Calculated properties

PBE+D3(BJ) run on Cs2SiAs2 (Ibam), neutral Li interstitial, 30-atom cell, from the pure elements (remark: doubtful: it includes the strain energy of another functional's geometry) finished: formation energy = 0.85 eV
GGA-PBE run on orthorhombic HfTiN(010) surface (Cmmm, no. 65), 3.8 Å film finished: surface formation energy = 2.46 J/m^2
GGA-PBEsol run on Zr3Si3N8 (R3) finished: B0 = 159 GPa
GGA-PBEsol run on Al2Cu, (101)-oriented film, about 10 Å thick, with Ir for the outermost Cu finished: vacuum work function = 4.61 eV
GGA-PBEsol run on trigonal TaSi5C6 (P3m1, no. 156), Al-for-Si substitution (AlSi) (site 4 of 5), 1 in 20 finished: lattice parameter along the a axis = 3.129 Å, lattice parameter c = 15.62 Å, average nearest-neighbor distance at the 4-coordinate dopant site = 1.980 Å, relative change in mean atomic volume = 0.673 %
GGA-PBEsol run on RuCuAl4 (P4/mmm), (101) surface, 13.4 Å film (remark: doubtful) finished: D(E) averaged from about 0.2 eV below to about 0.2 eV above EF = 0.426 states/eV per atom
HSE run on trigonal GaAl2PAs2 (P3m1, no. 156), neutral As monovacancy (VAs) (next to 4 Al), under +1.5% of biaxial strain in the (0001) plane (on the ordered crystal's own axes), 24-atom cell (remark: doubtful) finished: calculated largest Eg near the Fermi energy = 0.751 eV, total spin moment per cell = 0.500 μ_B, maximum local spin moment = 0.037 μ_B
GGA-PBE run on trigonal Ga5Al3As8 (P3m1, no. 156), neutral Ga monovacancy (VGa) (site 4 of 5), 48-atom cell (remark: doubtful: the moment doesn't fit the electron count, so bands are partly filled on this k-mesh) finished: total spin moment per cell = 0.547 μ_B, maximum local spin moment = 0.053 μ_B
GGA-PBE run on baddeleyite-type HfO2(010) surface, 7.7 Å film finished: electron affinity = 1.70 eV [expt.: HfO2 (phase not stated): electron affinity 2.7 eV]
GGA-PBE run on monoclinic KMnS2 (C2/c, no. 15) finished: lattice parameter along the a axis = 7.108 Å, unit cell dimension b = 11.47 Å, lattice parameter c = 5.238 Å, volumetric mass density = 2.650 g/cm^3, avg. NN distance rNN = 2.469 Å, β angle of the conventional unit cell = 111.9 degrees
GGA-PBE run on orthorhombic FeNiGe2(010) surface (Pmn2_1, no. 31), 10.9 Å film (remark: doubtful) finished: vacuum work function = 4.75 eV
GGA-PBEsol run on tetragonal Pb3Sn2SeTe4(100) surface (I4mm, no. 107), 6.7 Å film finished: ionization energy = 4.28 eV
revPBE run on monoclinic LaTaO4 (remark: doubtful: it includes the strain energy of another functional's geometry) finished: formation enthalpy = -3.09 eV per atom
GGA-PBE run on monoclinic Mg2Zn2HF7 (Cm, no. 8) finished: enthalpy of mixing ΔH_mix from the P-421m end members MgZnF4 and MgZnH4 = -22.27 meV atom⁻¹
r²SCAN run on LaB6 (Pm-3m), Zr substituting for La, 1 in 4 finished: D(E) averaged from about 0.4 eV below to about 0.4 eV above EF = 0.131 states/eV per atom
r2SCAN+rVV10 run on cubic MoOSe (P2_13, no. 198), neutral Se monovacancy (VSe), 24-atom cell (remark: doubtful: the average over energy may be far from the value at the Fermi level itself, and can even change the other way) finished: D(E) averaged from about 0.4 eV below to about 0.4 eV above EF = 0.599 states/eV per atom